Simulation summary

## α-cristobalite SiO2(101) with 4.9 single silanols per nm², surface O atom (bonded to H and Si, and to Hf of the adsorbate; level with the adsorbate-free surface's top heavy atom) beside the adsorbed product of the step Hf-O-H* + Ti(OMe)4 → Hf-O-Ti(OMe)3* + MeOH (earlier: HfCl4 binds at O-H and loses Cl as HCl, then H2O replaces the grafted group's Cl with OH, releasing HCl (three times)), coverage 0.61 per nm²
PBEsol ΔSCF on r2SCAN+rVV10 geometries results
remark: its lab check passed, but had no case like this; the product may have lower forms
BE(O 1s) relative to E_vac of the surface prior to adsorption (single-line experimental calibration): 539.28 eV
O 1s relative binding energy (substrate line set to zero): 1.33 eV